Calculated properties

ZrSn2S2Se4 [C2/m], atomically thin sheet, 2 monolayers
functional: HSE06+D3
avg. NN distance r_NN: 2.630 Å
vertical distance between the top and bottom atoms: 9.552 Å
average layer spacing d_avg: 6.336 Å

CoPt3Se8 [R-3m], atomically thin sheet, 2 monolayers
functional: r2SCAN+rVV10
avg. NN distance r_NN: 2.427 Å
vertical distance between the top and bottom atoms: 8.185 Å
average layer spacing d_avg: 5.497 Å